With MACE-MPA-0 (machine-learned potential), we obtain for Na₂TlPO₄ [I-42m, tetragonal] a wavenumber of the lowest-lying optical phonon at the Brillouin zone centre (negative if imaginary) of 32.68 cm^-1.